Simulation summary

* reaction TiI4(g) + 1/2 Si2Cl6(g) + 7/2 H2(g) → TiSi(s) + 3 HCl(g) + 4 HI(g): rev-vdW-DF2 (remark: this method missed its lab check, putting depositions too far uphill) electronic reaction energy 5.10 eV, reaction free energy with each gas at 1 bar (200 °C) 3.58 eV, reaction free energy with each gas at 1 bar (300 °C) 3.29 eV, reaction free energy with each gas at 1 bar (400 °C) 3.01 eV
* wurtzite-type ZnS with magnesium substituted on 16.7% of the cation sites, zero external stress, single Zn$_{40}$Mg$_{8}$S$_{48}$ SQS cell, concerted ferroelectric switching via layered hexagonal geometry: LDA (remark: not checked against measurements) switching barrier 303.0 meV per formula unit, energy of the reversed state relative to the start, with the dopants left in place 0.1 meV per formula unit